According to r2SCAN+rVV10, C$_{3}$HI$_{2}$NS [P2$_{1}$/c] has a mean electron mass of 2.40 m_e. According to r2SCAN, BaNbO$_{3}$ [P6$_{3}$/mmc] has a mean electron mass of 1.10 m_e. According to r2SCAN+U, Na$_{2}$CdNiCl$_{6}$ [R3] has a mean electron mass of 6.10 m_e. According to r2SCAN+rVV10, C$_{11}$H$_{10}$ClNO$_{3}$ [P2$_{1}$] has a mean electron mass of 8.90 m_e. According to r2SCAN+rVV10, Cs2PbIBrCl2 [I4mm] has a mean electron mass of 0.41 m_e. According to r2SCAN, LiMgCl3 [C2/m] has a mean electron mass of 0.44 m_e. According to r2SCAN, La$_{2}$BiCuS$_{5}$ [Pnma] has a mean electron mass of 1.70 m_e. At the r2SCAN level, YbAlPO [Pmc2$_{1}$] shows a mean electron mass of 0.34 m_e. According to r2SCAN+rVV10, Sr$_{2}$OSe [P2$_{1}$/c] has a mean electron mass of 0.38 m_e. According to r2SCAN+U, Ba3FeRhO6 [R-3c] has a mean electron mass of 31.00 m_e. According to r2SCAN, MnS2 [P21/c] has a mean electron mass of 3.40 m_e. According to r2SCAN+rVV10, SrZnPBr [R-3m] has a mean electron mass of 0.20 m_e. At the r2SCAN level, Li$_{3}$Ce$_{3}$NpS$_{8}$ [R$\bar{3}$m] shows a mean electron mass of 6.20 m_e. According to r2SCAN, GaMoSbO$_{6}$ [P4$_{2}$nm] has a mean electron mass of 8.00 m_e. At the r2SCAN+rVV10 level, La$_{3}$BiSe$_{6}$ [Cmc2$_{1}$] shows a mean electron mass of 1.00 m_e. According to r2SCAN+rVV10, RbNaMgCl4 [P21/m] has a mean electron mass of 0.43 m_e.